Simulation summary

Within r2SCAN+rVV10 on rescaled rev-vdW-DF2 geometries, near-surface diffusion of H deeper into Co/Si-terminated CoSi(100) (1.3 H nm⁻², initial state: lowest-energy site ≤ 2.15 Å deep, final state: lowest-energy site 2.15–4.3 Å deep) (remark: not checked against measurements; the slab may have a lower magnetic state; not the effective barrier, as the route passes a lower minimum that would trap the atom) is found to have an energy of the saddle point relative to the starting site, without zero-point energy of 0.52 eV.
Within rev-vdW-DF2, B migration at Mo(100) (toward the bulk) (1.3 B nm⁻², initial state: lowest-energy site ≤ 2.15 Å deep, final state: lowest-energy site 2.15–4.3 Å deep) (remark: not checked against measurements; a host atom moved far off its site; metastable, as a structure with a displaced host atom lies lower; not the effective barrier, as the route passes a lower minimum that would trap the atom) is found to have an energy of the saddle point relative to the starting site, without zero-point energy of 2.34 eV.
near-surface diffusion of S deeper into Si/Ti-terminated TiSi(210) (axes b < c < a, 1.0 S atoms/nm², from its most stable site up to 2.15 Å deep to that 2.15 to 4.3 Å deep) was studied in BEEF-vdW on rescaled rev-vdW-DF2 geometries (remark: not checked against measurements; metastable, as a structure with a displaced host atom lies over 1 eV lower; the saddle leads to a state with a displaced host atom; not the effective barrier, as the route passes a lower minimum that would trap the atom), where its energy of the saddle point relative to the starting site, without zero-point energy equals 1.11 eV.
penetration of atomic oxygen into the silicon-terminated (112) surface of tetragonal-phase WSi2 (1.2 O nm⁻², initial state: lowest-energy site ≤ 2.15 Å deep, final state: lowest-energy site 2.15–4.3 Å deep) was studied in RPBE on rescaled rev-vdW-DF2 geometries (remark: not checked against measurements; a host atom moved far off its site; not the effective barrier, as the route passes a lower minimum that would trap the atom), where its energy of the saddle point relative to the starting site, without zero-point energy equals 1.16 eV.